Simulation summary

formula, symmetry, system, functional, remark, formation energy [eV]
SrZrPd2, #123, "neutral strontium monovacancy (VSr), 32-atom simulation cell, with respect to the elemental phases", DFT-PBEsol, -, 1.11
Pd3NiSe6, #146, "neutral palladium monovacancy (VPd) (site 3 of 3), 30-atom simulation cell, with respect to the elemental phases", TM, doubtful: it includes the strain energy of another functional's geometry, 1.30
Nb3SiN, #63, "neutral interstitial boron (B(i)), 30-atom simulation cell, with respect to the elemental phases", DFT-HSE06, doubtful: it includes the strain energy of another functional's geometry, 1.98
ScFeCo2C, #123, "neutral cobalt monovacancy (VCo), 30-atom simulation cell, with respect to the elemental phases", PET-OMat-S (machine-learned potential), -, 0.99
Ti2Hf3C3N2, R3m, "neutral C vacancy (site 3 of 3), 40-atom cell, from the pure elements", DFT-r2SCAN, -, 1.87
ScRu6P4, #187, "neutral ruthenium monovacancy (VRu) (4-fold site), 33-atom simulation cell, with respect to the elemental phases", AM05, doubtful: it includes the strain energy of another functional's geometry, 1.68
Zr2Fe3Ge, #194, "neutral zirconium-on-iron antisite defect (ZrFe), 36-atom simulation cell, with respect to the elemental phases", MACE-MPA-0 (machine-learned potential), -, 1.49
MoRu2Ni, #123, "neutral nickel monovacancy (VNi), 32-atom simulation cell, with respect to the elemental phases", MACE-MPA-0 (machine-learned potential), -, 2.56